First-principles data

- ordered Hf0.5Zr0.5O2 in Pc, monoclinic, (N_O–Al_Hf) defect complex, orthorhombic (polar), (001) planes occupied alternately by Hf and Zr, defect charge +3, O site with CN = 3, C1 local symmetry: r2SCAN meta-GGA mean distance from N to 2 O neighbours (for the defect's N) 1.346 Å, mean distance from Al to 3 O neighbours (for the defect's Al) 1.824 Å, net spin moment 1 μB